Calculated properties

[ωB97X-D3(BJ)] gaseous ZrH3Cl⁺, doublet, rearranged, cation of: chlorotrihydridozirconium: shortest Zr–H distance = 1.796 Å, interatomic distance d(Zr-Cl) = 2.251 Å